Calculated properties

Nd5Ir2 (C2/c), neutral Nd vacancy, Nd-rich by r2SCAN -> E_f 2.2 eV
tetragonal ordered ZnSe0.2S0.8 (I-4), neutral V_Zn defect, in the zinc-rich limit by r²SCAN+rVV10 -> E_f 4.3 eV
cubic HfOS (P213), neutral V_Hf defect, in the hafnium-rich limit by r2SCAN -> E_f 11.7 eV
wallisite TlPbCuAs2S5, neutral V_S defect, in the sulfur-rich limit by r2SCAN -> E_f 1.2 eV